Computed values

[r2SCAN+rVV10] CsTl4Bi2 (Cmmm): bulk modulus = 27 GPa
[r2SCAN meta-GGA] TaMo2 (Fmmm): bulk modulus = 249 GPa
[r2SCAN+rVV10] HfTa2Se6 (C2/m): bulk modulus = 41 GPa
[r2SCAN meta-GGA] Hf2MnSi2 (C2/m): bulk modulus = 140 GPa
[r2SCAN meta-GGA] Y16Si31P (Fmm2): bulk modulus = 83 GPa
[r2SCAN+U] BaLu7W8O32 (P1): bulk modulus = 153 GPa
[DFT (PBEsol)] Ti4OsBi2 (I4/mcm): bulk modulus = 96 GPa
[DFT (PBEsol)] CaAg6Si2 (P4/mmm): bulk modulus = 99 GPa
[r2SCAN meta-GGA] Hf4C3O (Cmmm): bulk modulus = 242 GPa
[r2SCAN+rVV10] wurtzite-derived beryllium silicon nitride: bulk modulus = 238 GPa
[r2SCAN meta-GGA] HgCd4O5 (I4/m): bulk modulus = 146 GPa
[r2SCAN meta-GGA] V4W5Mo2 (C2/m): bulk modulus = 267 GPa
[r2SCAN meta-GGA] Hf3ZrO8 (P-4m2): bulk modulus = 192 GPa
[r2SCAN meta-GGA] SrCuN (Pnma): bulk modulus = 74 GPa
[r2SCAN meta-GGA] Mg5Au4Ge (P4/mmm): bulk modulus = 83 GPa
[r2SCAN+rVV10] Cs3TiTe3 (C2/m): bulk modulus = 13 GPa
[r2SCAN meta-GGA] Zr6N (P-3m1): bulk modulus = 113 GPa
[r2SCAN meta-GGA] Cu2BeSnSe4 (I-4): bulk modulus = 68 GPa
[r2SCAN meta-GGA] Bi4MgO8 (P-1): bulk modulus = 88 GPa
[r2SCAN meta-GGA] PbGa2O4 (Ama2): bulk modulus = 67 GPa
[r2SCAN meta-GGA] aluminium: bulk modulus = 93 GPa [expt.: bulk modulus = 72.2 GPa (300 K)]
[r2SCAN+rVV10] Sc3Ti5N8 (R-3m): bulk modulus = 268 GPa
[r2SCAN meta-GGA] CaNi2Si2 (I4/mmm): bulk modulus = 114 GPa
[r2SCAN meta-GGA] UNi (I2_13): bulk modulus = 184 GPa
[r2SCAN+rVV10] Sn2Te3 (Pnma): bulk modulus = 26 GPa
[r2SCAN meta-GGA] LiCu2F5 (Cmcm): bulk modulus = 66 GPa
[r2SCAN meta-GGA] CaHoCd4 (P6/mmm): bulk modulus = 47 GPa
[r2SCAN+rVV10] GeSiTe3 (P-31m): bulk modulus = 31 GPa
[r2SCAN+rVV10] Ag2Zn(SCN)4 (C2/c): bulk modulus = 17 GPa
[r2SCAN meta-GGA] HfMn (Fd-3m): bulk modulus = 99 GPa
[r2SCAN meta-GGA] ZrTiInN (P6_3mc): bulk modulus = 146 GPa
[r2SCAN meta-GGA] Y2MoO5 (Pnma): bulk modulus = 200 GPa